First-principles data

CeCu2Ge2 [I4/mmm], (100) surface, 4.1 Å film by PBEsol => magnetic moment 0.16 μB per atom
CoZn [P63/mmc], (10-10) surface, 4.5 Å film by WC => magnetic moment 0.73 μB per atom
WVSe4 (tungsten vanadium selenide), two-dimensional (2D) nanosheet by PW91 => magnetic moment 0.10 μB per atom
α-manganese(II) sulfate by rSCAN => magnetic moment 0.83 μB per atom
Fe-Co compound FeCo3, (001) slab, roughly 8 Å in thickness, corresponding to a {111} face of the cubic parent by PBEsol => magnetic moment 1.88 μB per atom
Pd (palladium), (111) slab, ~9 Å thick, outermost Pd replaced by Co by PBEsol => magnetic moment 1.16 μB per atom
trigonal AgCrTe2 (silver chromium telluride) [P-3m1], (11-20)-oriented surface, slab thickness = 4.2 Å by PBEsol => magnetic moment 0.75 μB per atom
hexagonal perovskite rubidium nickel chloride by LDA => magnetic moment 0.40 μB per atom
CoFe, (11-20) film, about 9 Å thick, with Mo for the outermost Fe by LDA => magnetic moment 0.83 μB per atom
orthorhombic Ir-Ni-Cu compound IrNi2Cu [Pmmm] by optB86b-vdW => magnetic moment 0.07 μB per atom
orthorhombic Cu2In2HfSnO8 [Imm2] by vdW-DF-cx => magnetic moment 0.02 μB per atom
rhombohedral NiClBr [R3m] by LDA+U => magnetic moment 0.67 μB per atom
trigonal Ru-Co compound RuCo2(0001) surface [P-3m1], slab thickness = 18.7 Å by vdW-DF-C09 => magnetic moment 0.95 μB per atom
trigonal Co-Ni-Cu compound CoNiCu(11-20) surface [P3m1], slab thickness = 4.9 Å by PBEsol => magnetic moment 0.84 μB per atom
GdS [Fm-3m] by r2SCAN (remark: not the ground state) => magnetic moment 3.51 μB per atom
trigonal YMoSe3 (yttrium molybdenum selenide) [P3m1] by PBE+rVV10L => magnetic moment 0.24 μB per atom
trigonal Ru-Pt-Ni compound Ru2PtNi(11-20) surface [P3m1], slab thickness = 4.0 Å by LDA => magnetic moment 0.08 μB per atom
tetragonal CePrH6 (cerium praseodymium hydride) [P4/mmm] by r2SCAN => magnetic moment 0.38 μB per atom
Cu2MnSn [Ama2], (100) surface, 4.3 Å film by PBEsol (remark: not the ground state) => magnetic moment 0.95 μB per atom
face-centered cubic cobalt(001) surface, slab thickness = 8.8 Å by PBE => magnetic moment 1.71 μB per atom
hexagonal Co-Cu compound CoCu [P-6m2] by WC => magnetic moment 0.77 μB per atom
O1-cobalt dioxide [P-3m1] by LDA => magnetic moment 0.22 μB per atom
CuAu-I-type NiMn(110) surface, slab thickness = 10.2 Å by PBE => magnetic moment 2.19 μB per atom
cubic ZnMn2S4 (zinc manganese sulfide) [Fd-3m] by PBEsol => magnetic moment 0.58 μB per atom
Cu2Sb-type manganese aluminum germanide [P4/nmm] by r2SCAN => magnetic moment 0.74 μB per atom; vs experiment: saturation moment per atom 0.567 μB (Cu2Sb type)
L10 CoPt(110) surface, slab thickness = 7.5 Å by PBEsol => magnetic moment 1.16 μB per atom
rhombohedral Pd-Ni compound PdNi(10-10) surface [R-3m], slab thickness = 6.1 Å by PW91 => magnetic moment 0.53 μB per atom
trigonal Co-Al-Fe compound Co3Al2Fe [P-3m1] by PBE => magnetic moment 0.83 μB per atom
MnAu2Al [Fm-3m], (110) surface, 4.5 Å film by PW91 => magnetic moment 1.15 μB per atom
monoclinic VSnS4 (vanadium tin sulfide) [P2/m], two-dimensional (2D) nanosheet, N = 3 layers by HSE06 => magnetic moment 0.17 μB per atom
KTiS2 [R-3m], (11-20) surface, 5.5 Å film by PBEsol => magnetic moment 0.04 μB per atom
Fe3CoB2 [Fmm2], (110) surface, 5.4 Å film by PBE => magnetic moment 1.28 μB per atom